DFT results

Within DFT (PBE), the (100) surface of ordered Ta₀.₅Nb₀.₅N [Amm2, orthorhombic] (7.4 Å film) is found to have a mean NN distance of 2.144 Å, a separation of the film's two opposite outermost atomic planes of 5.750 Å and a shortest interatomic distance of 2.044 Å.